Simulation summary

With HSE06 on r2SCAN geometries, we obtain for an O atom (neighbours Ga at 1.99 Å (which has 5 O), In at 2.01 Å (4 O), Zn at 2.02 Å (4 O); 2.78 Å from the defect) at interstitial H (charge -1; as H on metal; nearest metals Zn at 1.6 Å, In at 2.5 Å, Zn at 2.7 Å, Zn at 3.0 Å and In at 3.1 Å) in reduced-density amorphous InGaZnO4 (ρ = 4.75 g cm⁻³) (remark: such values missed their lab check; a learned potential made the glass; usually not the lowest form at this charge; includes a lasting rearrangement of the glass) a C_Q(¹⁷O) of -3.78 MHz and an electric field gradient asymmetry parameter of 0.74.